Crystal  Space group  Case  Method  Remark  Result
Fe2Co2Pd4As3P  Fmm2  -  r2SCAN  -  D(E) averaged from about 0.4 eV below to about 0.4 eV above EF 0.745 states/eV per atom; Voigt–Reuss–Hill shear modulus 47.84 GPa; modulus of elasticity (Hill average) 131.3 GPa; mixing enthalpy with respect to P-4m2 FeCoPd2P2 and P-4m2 FeCoPd2As2 32.37 meV/atom; Poisson's ratio (Voigt–Reuss–Hill average) 0.373; longitudinal sound speed in the polycrystalline material 5.025 km/s
V2MoSi  Ama2  neutral Si vacancy, 32-atom cell  PBEsol  -  D(E) averaged from about 0.4 eV below to about 0.4 eV above EF 0.959 states/eV per atom
Fr4OCl2  I4/mmm  (100) slab, t_film = 11.6 Å  PBEsol  -  ionization energy 2.19 eV
Bi3SbS6  Cmc21  -  PBEsol  -  calculated smallest valence-to-conduction band gap at the same k-point 1.237 eV
Hf4Co7Ge6  Im-3m  vanadium dopant on a Co site (6-fold site), 7.14% V substitution  WC  -  D(E) averaged from about 0.4 eV below to about 0.4 eV above EF 0.525 states/eV per atom
Ag2SnS2Te  Cmc21  -  r²SCAN+rVV10+SOC  -  conduction-band effective mass 0.10 m_0
Co3Pt4Ni  I4/mmm  -  PBEsol  without LO-TO splitting  highest Γ-point phonon frequency 266 cm^-1
pyrochlore-type indium disilicate  -  Te(Si), 1 of 8 replaced  r2SCAN  -  length of lattice vector a 9.594 angstrom; doped-site bond distance d_avg, averaged over the 6 nearest neighbours 2.130 angstrom; relative change in mean atomic volume 4.776 %
SrTe3  P-421m  -  r2SCAN  -  formation energy from the elements -0.93 eV per atom
Ca6Sn2O  Fm-3m  -  r2SCAN  -  length of lattice vector a 9.831 angstrom
Ba2NiCu  R3m  -  r2SCAN  -  calculated electronic band gap 0.00 eV
SrPt2CuGa  I-4m2  Cd(Cu), 1 of 5 replaced  r²SCAN+D3(BJ)+SOC  doubtful: it includes the strain energy of another functional's geometry  substitution energy E_sub -0.24 eV
Cu7GaAl4  P-1  neutral Ga(Al) (next to 4 Al and 8 Cu), simulation box of 24 atoms  r²SCAN+D3(BJ)-ATM  -  D(E) averaged from about 0.4 eV below to about 0.4 eV above EF 0.212 states/eV per atom
Zn5S2SeTe2  R3m  neutral V(Te) (site 2 of 2), 40-atom cell, μi = μi(pure element)  HSE06  doubtful: it includes the strain energy of another functional's geometry  E_form 2.92 eV
Ba6Os2N6O  R-3  -  HSE06  -  maximum site-projected spin moment 0.493 μB
ScBi2Se3SCl  Cm  -  LDA  -  calculated electronic band gap 1.08 eV
In5PAs3Sb  Imm2  (100) slab, t_film = 8.7 Å  HSEsol  -  conduction band minimum below the vacuum level 3.90 eV
W2MnB2  P4/mbm  neutral B(i), simulation box of 30 atoms  PBEsol  not the ground state; doubtful  maximum site-projected spin moment 1.629 μB
Cs2PdH2  Pnnm  neutral Cs vacancy, 30-atom cell, from the pure elements  BLYP  doubtful: it includes the strain energy of another functional's geometry  E_form 2.46 eV
Pd4Au3  -  (001) film, about 10 Å thick ({110} on the underlying cubic axes), with Ag for the outermost Pd  PBEsol  -  D(E) averaged from about 0.2 eV below to about 0.2 eV above EF 0.433 states/eV per atom
CsYbCl3  R-3m  Ba(Cs), 1 of 7 replaced  HSE06  doubtful: it includes the strain energy of another functional's geometry  substitution energy E_sub 2.16 eV
Ca3Ir2Zn3  Cmcm  (001) slab, t_film = 7.4 Å  r2SCAN  -  mean nearest-neighbour (NN) spacing 2.649 angstrom; film thickness t from the outermost nuclear positions 6.134 angstrom; smallest interatomic separation 2.437 angstrom
InB4P5  Cm  neutral P(i), 30-atom cell, μi = μi(pure element)  PET-OMat-S (machine-learned potential)  -  E_form 3.54 eV
Bi2Al4O9  Pbam  Cr substituting for Bi, 1 in 4  r2SCAN  -  total spin moment ms of the cell 3 μB